Calculated properties

Calculations on the reaction O-HfCl3* + H2O → O-HfCl2(OH)* + HCl (co-reactant's ligand exchange; following O-H* + HfCl4 → O-HfCl3* + HCl; the grafted Hf is bonded to one O and two OH of the surface) on hydroxylated hexagonal La2O3(0001) surface with 10.0 OH/nm² (A = 1.20 nm² per surface cell) with transition-state theory on HSE06-D3(BJ)//r2SCAN+rVV10 (remark: r2SCAN+rVV10 missed its lab check on barriers; a higher saddle may lie on the way; a lower path may exist; the barrier may be largely the molecule's release from another site) yield a log10 of the number of barrier crossings per second per free site from the gas at 1 Torr, 200 °C of -6.8, a log10 of the number of barrier crossings per second per free site from the gas at 1 Torr, 300 °C of -5.4, a log10 of the number of barrier crossings per second per free site from the gas at 1 Torr, 400 °C of -4.4, a log10[k(100 °C)/s⁻¹], starting from the adsorbed state of -9.9, a log10[k(200 °C)/s⁻¹], starting from the adsorbed state of -5.2 and a log10[k(300 °C)/s⁻¹], starting from the adsorbed state of -2.2. With PBEsol, we obtain for perovskite SrTiO3:Ba (1 Ba_Sr per 4 f.u.) ((001) film at -2% biaxial strain, space group Cmm2) (remark: not checked against measurements; for one orientation of the dopants) an energy of the strained cell relative to the stress-free cell of 40.0 meV per formula unit and an average in-plane normal stress (positive in tension) of -5.7 GPa. With transition-state theory on r2SCAN+rVV10, we obtain for the reaction Cl* + AsH3 → AsH2* + HCl on Si0.5Ge0.5(100)-(2×1), with one Cl on each dimer atom (1.22 nm² cell, gas at 10 Pa) (remark: this method missed its lab check on sticking probabilities; one random arrangement of the alloy) a log10 of the net rate per site in s⁻¹ at 150 °C, ignoring competing reactions of -9.3, a log10 of the net rate per site in s⁻¹ at 250 °C, ignoring competing reactions of -7.3, a log10 of the net rate per site in s⁻¹ at 350 °C, ignoring competing reactions of -5.9 and a log10 of the net rate per site in s⁻¹ at 450 °C, ignoring competing reactions of -4.9. With RPBE//rev-vdW-DF2, we obtain for the reaction chain-C6* → 2 CCC* on Al/Ir-terminated IrAl(110) (chain-C6: a chain of bare carbon atoms) an activation energy from the adsorbed reactant of 1.91 eV. With HSE06, we obtain for hydrogen in an interstitial position in ordered Hf0.5Zr0.5O2 (space group Pc) (polar orthorhombic phase, Hf and Zr in alternate (001) planes, charge 0, spin 1/2, about C1 symmetry, nucleus: Zr with 7 O at 2.03 to 2.29 Å, 3.55 Å from the atom with the most spin) (remark: hardly checked against measurements for such a metal; this charge is never the stable one; much of the isotropic part may be the PAW potential's error; the isotropic part is numerically unsure by about 3 MHz; the orbital term is left out, and may be large; the isotropic part lacks core polarization) a smallest-magnitude principal value of the ⁹¹Zr hyperfine tensor of -9.26 MHz, a ⁹¹Zr principal hyperfine coupling constant of intermediate magnitude of -10.3 MHz and an A(⁹¹Zr) principal value (largest in magnitude) of -11.9 MHz. With scalar-relativistic MP2, we obtain for the Os + Pb system (two neutral atoms in free space) (classical trajectories on the repulsive branch of the lowest potential curve found, at the stated c.m. energy) (remark: not checked against measurements) a diffusion cross section at 100 eV of 5.98 Å² and a diffusion cross section at 300 eV of 3.98 Å². Calculations on a vertical heterostructure of MoS2, WS2 and MoS2 monolayers stacked AbA BaB AbA from the bottom up (bottom-up stacking notation, uppercase anions, strained into a commensurate 1×1 cell) with r2SCAN+rVV10 (remark: not checked against measurements) yield a calculated band gap Eg of 1.11 eV. Calculations on V_N near the Al2O3/Al0.25Ga0.75N(0001) interface (1.5 Å into Al0.25Ga0.75N from interface 1, Ga face (0001) of Al0.25Ga0.75N against Al2O3, site bonded to 1 Al + 3 Ga) with TASK (remark: one site in one model; one charge is only metastable; the same calculation in HSE06 missed its lab check) yield a defect transition level (-1/-2) above EV of Al0.25Ga0.75N of 4.01 eV and a defect transition level (-2/-3) above EV of Al0.25Ga0.75N of 3.98 eV. Calculations on AlMe2Cl adsorbed on β-Si3N4(10-10) with 4.5 NH2 and 4.5 NH per nm² (intact molecule, surface coverage 0.76 nm^-2) with ωB97M-V//r2SCAN+rVV10 (remark: not checked against measurements; counts from the monomer, though the vapour can be largely dimers) yield an Ead (negative values indicate attraction to the surface) of -1.99 eV. Calculations on C at the (11-22)[1-100] symmetric tilt grain boundary in hcp Ru (most stable interstitial site, one solute atom per 0.95 nm²) with r2SCAN (remark: this method missed its lab check) yield a segregation energy from interstitial solution in bulk ruthenium (negative when the solute is bound) of -0.87 eV. With PBEsol on rescaled r2SCAN geometries, we obtain for one Cl atom captured by the Al monovacancy in rhodium aluminide (space group Pm-3m) (Cl adjacent to 8 Rh and 6 Al) (remark: not checked against measurements; the small cell strains the interstitial, raising its energy) an Eb of interstitial Cl to the vacancy (no ZPE, Eb > 0 for attraction) of 4.53 eV and a zero-point-corrected vacancy binding energy E_bind of interstitial Cl (ZPE from r2SCAN, positive when binding is favorable) of 4.57 eV. With PBEsol, we obtain for O-deficient, Cd-doped monoclinic HfO2 (P21/c), 6.25% of cation sites holding Cd and 3.12% of O sites empty for charge neutrality (stress-free, Hf30Cd2O62 SQS supercell, one configuration) (remark: not checked against measurements) an energy relative to the polar o-phase (Pca2_1) of -48.0 meV per formula unit. Calculations on F-43m SiGe containing 2.2×10²⁰ cm⁻³ of Sb_Ge defects (0.926% of Ge sites) (ordered alloy phase, periodic dopants in the neutral charge state, undoped r2SCAN lattice vectors, spin-orbit effects omitted) with TASK on r2SCAN geometries (remark: not checked against measurements) yield an rms electron–defect scattering matrix element of the dopant multiplied by supercell volume Ω, for q = 0.38 Å⁻¹ at 0.00 eV from the conduction band edge of 45 eV Å³. With r2SCAN+rVV10//rev-vdW-DF2, we obtain for SiFI on the Si-terminated C49-TiSi2(021) surface (a < c < b) (remark: the same calculation in rev-vdW-DF2 missed its lab check) a ΔEf [HF(g)/SiH4(g)/HI(g)/H2(g) reference] of -2.88 eV. With HSE06 on r2SCAN geometries, we obtain for a Ga atom (bonded to 4 O; 3.66 Å from the defect) at an O vacancy holding two H (charge +2; as one H on metal and a hydroxyl; the missing O was bonded to 1 In and 3 Zn; nearest metals Zn at 1.7 Å, Zn at 2.2 Å, Zn at 2.2 Å, In at 2.5 Å and Zn at 3.0 Å) in amorphous 2:1:3 indium-gallium-zinc oxide (remark: such values missed their lab check; a learned potential made the glass; the sign means little, as η is near 1) a ⁷¹Ga NMR quadrupolar coupling parameter C_Q of -8.4 MHz. With transition-state theory on rev-vdW-DF2//r2SCAN+rVV10 (no better than guessing on published processes), we obtain for the initial uptake of RuO4 after the inhibitor (dimethylamino)trimethylsilane (100 Pa; a full layer wherever it stays) on clean Cu(111) vs. methylated amorphous SiO2 as a proxy for SiOCH, with Si-CH3 and OH densities of 2.8 and 1.4 nm⁻² (precursor partial pressure 10 Pa) (remark: this method missed its lab check on sticking probabilities; first steps on ideal surfaces, not a film's selectivity; one patch of a glass that a learned potential made; the slab may have a lower form; this approach missed its lab check on selectivity; uptake on Cu(111) may be too high; uptake on SiOCH is rough) a log10 of the ratio of the uptake rate on Cu(111) to that on SiOCH at 150 °C of 13.4. Calculations on a single gas-phase pair of neutral Sc atoms (lowest state found, impact parameter b = 0, vs. Ecm) with scalar-relativistic r2SCAN (remark: not checked against measurements) yield a r_min(E = 1000 eV) of 0.4826 Å and a r_min(E = 3000 eV) of 0.3208 Å. Calculations on the reaction MoCl5 → MoCl4* + Cl* at a full inhibitor layer of bis(dimethylamino)dimethylsilane (bound by SiMe2(NMe2)2 → SiC4H12N* + C2H6N*; 1.3 per nm²) on bare W(110) (1.48 nm² cell, gas at 10 Pa) with transition-state theory on optB88-vdW//r2SCAN+rVV10 (remark: not checked against measurements; an unconfirmed saddle; the inhibitors move aside, over an unknown barrier; with estimated vibrations) yield a log10 of the rate constant of the reverse reaction in s⁻¹ at 400 °C of 11.7 and a log10 of the reactive sticking coefficient at 400 °C of 0.0. With DD-PBE0 on HSE06 geometries, we obtain for phosphorus replacing nitrogen in aluminum nitride (charge +3, spin 1/2, about C1 symmetry, nucleus: Al with 4 N at 1.87 to 1.91 Å, 4.97 Å from the atom with the most spin) (remark: a lower, rearranged state exists) a ²⁷Al nuclear quadrupole coupling constant (NQCC) of -3.66 MHz and an atomic spin population (Voronoi partitioning) of 0.007 electrons. Calculations on the gallium vacancy in the arsenic core of the 30° Shockley partial in gallium(III) arsenide (space group F-43m) (Burgers vector 1/6⟨112⟩, line along ⟨110⟩, glide plane (111), core structure: glide set, with its core atoms paired along the line, one defect per 16.0 Å of line) with r2SCAN (remark: this method missed its lab check in Si; includes the potential of a charged line, which depends on the cell) yield a defect–dislocation interaction energy, attraction counted as positive, Fermi energy 0.1 eV above the valence band edge of 1.24 eV and a defect–dislocation interaction energy, attraction counted as positive, Fermi energy 0.65 eV above the valence band edge of 1.07 eV. Calculations on the gas-phase reaction Ga(SiCl3)Cl2 → GaCl2 + SiCl3 with CCSD(T)//PBE0-D3(BJ) (remark: not checked against measurements) yield a reaction enthalpy for bond cleavage at 298 K of 283.5 kJ/mol. With r2SCAN + T-matrix and Boltzmann transport, we obtain for Ge on In's site in ZnInGaO4 (space group R3m) (ordered model, charge +1, no free-carrier scattering, 1e20 defects/cm³) (remark: this method missed its lab check on dopants that give free carriers; the defect's scattering is probably a little low; the real, disordered material conducts heat much less well) a ⟨τph-def⁻¹⟩ at 0.5 THz of 0.0076 ns⁻¹, a ⟨τph-def⁻¹⟩ at 1 THz of 0.11 ns⁻¹, a ⟨τph-def⁻¹⟩ at 1.5 THz of 0.55 ns⁻¹, a ⟨τph-def⁻¹⟩ at 2 THz of 1.4 ns⁻¹, a ⟨τph-def⁻¹⟩ at 3 THz of 33 ns⁻¹ and a ⟨τph-def⁻¹⟩ at 4 THz of 47 ns⁻¹. Calculations on the reaction Al(acac)(CH3)* → Al(acac)* + CH3* on Cu(111) (acac: acetylacetonate) with RPBE//rev-vdW-DF2 yield an activation energy from the adsorbed reactant of 1.05 eV. Calculations on the aqueous cleavage of the Si-Si bond of Si(BH3⁻)(SiH3)(OH)-SiH3 (a cluster model of silicon with boron) by HF (direct mechanism with no adduct intermediate, 3 additional explicit waters, etchant concentration 1 mol/L) with ωB97M-V/C-PCM//B3LYP-D4 (remark: this method missed its lab check; the change with temperature is unreliable) yield a per-bond log10 TST rate (rate in s⁻¹) for 1 M etchant at T = 80 °C of -4.0. With RPBE//rev-vdW-DF2, we obtain for CH2CCHC adsorbed on Co(0001) (remark: the same calculation in rev-vdW-DF2 missed its lab check) an energy of formation from CH4(g) and H2(g) of 6.15 eV. With r2SCAN, we obtain for rock-salt Al0.67Sc0.33N with 6.25% Ge substitution and 2.08% compensating cation vacancies (both per cation site) (stress-free, Al28Sc16Ge3N48 SQS supercell, one configuration) (remark: the same calculation in HSE06 missed its lab check) a calculated band gap Eg (counting any defect levels) of 1.77 eV. With PBE0-D3(BJ)//ωB97X-D3(BJ), we obtain for the gas-phase dissociative ionization e⁻ + AlCl3(py) → AlCl2(py) + Cl⁺ + 2 e⁻ (py: pyridine) (remark: not checked against measurements) a 0 K thermochemical threshold energy of 18.18 eV. With HSE06, we obtain for V_O near the a-Al2O3/a-In3GaZn2O8 interface (within a-Al2O3, 5.2 Å beyond interface 2, first shell of 3 Al) (remark: one site in one model; one charge is only metastable; the defect moves or rebonds away from this site; a lower structure may be missing; this method missed its lab check; includes rebonding) a vertical transition level relative to the a-In3GaZn2O8 valence band maximum, q = +1 → +2 of 1.23 eV and a mass-weighted atomic displacement on charge capture or emission, ΔQ (+2/+1) of 13.9 amu^½ Å. With HSE06 (partly with r2SCAN force constants) + T-matrix and Boltzmann transport, we obtain for indium replacing silicon in 3C-silicon carbide (space group F-43m) (defects of charge -1 at 1 × 10²⁰ cm⁻³, no scattering by free electrons or holes) (remark: the same calculation in r2SCAN missed its lab check on dopants that give free carriers; the defect's scattering is probably a little low; from a small supercell, whose images affect the defect strongly) an average phonon-defect scattering rate at 2 THz due to force-constant changes only of 0.028 ns⁻¹, an average phonon-defect scattering rate at 3 THz due to force-constant changes only of 0.16 ns⁻¹, an average phonon-defect scattering rate at 4 THz due to force-constant changes only of 0.70 ns⁻¹, an average phonon-defect scattering rate at 6 THz due to force-constant changes only of 11 ns⁻¹, an average phonon-defect scattering rate at 8 THz due to force-constant changes only of 87 ns⁻¹ and an average phonon-defect scattering rate at 12 THz due to force-constant changes only of 38 ns⁻¹. With PBEsol ΔSCF on r2SCAN+rVV10 geometries, we obtain for an O atom (in C3NiO3; bonded to C; O-C 1.17 Å; one of 2 alike) of reacted Ni(CO)4 (split into C3NiO3 (on Al and Ni) and CO (on Ni)) on pristine NiAl(110) (1.08 nm⁻² coverage) (remark: its lab check passed, but had no case like this; other products may be lower) an O 1s BE (vs. EF, one-point calibration to experiment) of 531.46 eV. Calculations on a vacancy of Se in free-standing monolayer GeSe (puckered) with rev-vdW-DF2 (remark: an unsure charge correction; its spin or shape changed in this method; such values missed their lab check) yield a transition level ε(+/2+) measured from the VBM of -0.45 eV, a transition level ε(+/2+) measured down from the CBM of 1.64 eV and an ε(+2/+1) vs. vacuum of -5.16 eV. Calculations on one H2 molecule in a-SiO2 (normal density, bond-switching model) (most favorable site in one cell, center to nearest glass atom 3.06 Å before insertion, shortest contact after insertion 2.77 Å for H–O, no thermal motion) with r2SCAN+rVV10 (remark: the glass is a bond-switching model) yield a highest harmonic vibrational wavenumber of the guest in the rigid glass of 4360 1/cm, a rigid-host harmonic frequency ω of guest mode 2 (in descending order of frequency) of 240 1/cm, a 3rd highest harmonic frequency of the guest (host atoms fixed) of 190 1/cm, a harmonic vibrational frequency of the guest's 4th highest mode with the glass atoms frozen of 170 1/cm and a harmonic vibrational frequency of the guest's 5th highest mode with the glass atoms frozen of 130 1/cm.